compound  symmetry  method  result
K5AuO2Te  P4/mmm  MACE-MPA-0 (machine-learned potential)  elastic stiffness c44 8.50 GPa; Poisson's ratio νH in the Hill approximation 0.283; longitudinal wave velocity of the polycrystalline aggregate 3.442 km s⁻¹; shear sound speed (polycrystalline) 1.893 km s⁻¹; Debye temperature from elastic constants 200.6 K
TaNb4Ru5  P4/m  PET-OMAD-S (machine-learned potential)  elastic stiffness c44 69.11 GPa; Poisson's ratio νH in the Hill approximation 0.397; longitudinal wave velocity of the polycrystalline aggregate 5.244 km s⁻¹; shear sound speed (polycrystalline) 2.170 km s⁻¹; Debye temperature from elastic constants 293.0 K
Ga₃In₂AlPAs₅  R3  PET-OMat-S (machine-learned potential)  elastic stiffness c44 28.58 GPa; ω_max(Γ) of the simulation cell 357.1 cm-1; mixing enthalpy with respect to R3 In₃Ga₃PAs₅ and R3 Al₃Ga₃PAs₅ -0.004 meV atom⁻¹; Poisson's ratio νH in the Hill approximation 0.259; theoretical Vickers hardness (Hv, empirical model) 5.005 GPa; longitudinal wave velocity of the polycrystalline aggregate 4.605 km s⁻¹
Ni₄CoFe₂  R3m  PET-OMat-S (machine-learned potential)  elastic stiffness c44 57.32 GPa; Poisson's ratio νH in the Hill approximation 0.314; longitudinal wave velocity of the polycrystalline aggregate 5.500 km s⁻¹; shear sound speed (polycrystalline) 2.863 km s⁻¹; Debye temperature from elastic constants 428.6 K
PdPtZrMg  F-43m  DFT-PBEsol  elastic stiffness c44 60.01 GPa; Poisson's ratio νH in the Hill approximation 0.381; longitudinal wave velocity of the polycrystalline aggregate 4.450 km s⁻¹; shear sound speed (polycrystalline) 1.952 km s⁻¹; Debye temperature from elastic constants 255.4 K
RhSc₄Mg₃  P4/mmm  PET-OMat-S (machine-learned potential)  elastic stiffness c44 48.61 GPa; Poisson's ratio νH in the Hill approximation 0.266; longitudinal wave velocity of the polycrystalline aggregate 5.390 km s⁻¹; shear sound speed (polycrystalline) 3.045 km s⁻¹; Debye temperature from elastic constants 360.2 K
AuHf₄C₂P  P-6m2  PET-OMAD-S (machine-learned potential)  elastic stiffness c44 80.31 GPa; Poisson's ratio νH in the Hill approximation 0.295; longitudinal wave velocity of the polycrystalline aggregate 4.623 km s⁻¹; shear sound speed (polycrystalline) 2.492 km s⁻¹; Debye temperature from elastic constants 332.7 K
CaLa2ZrO6  R-3  MACE-MPA-0 (machine-learned potential)  elastic stiffness c44 44.28 GPa; Poisson's ratio νH in the Hill approximation 0.246; longitudinal wave velocity of the polycrystalline aggregate 5.346 km s⁻¹; shear sound speed (polycrystalline) 3.103 km s⁻¹; Debye temperature from elastic constants 411.7 K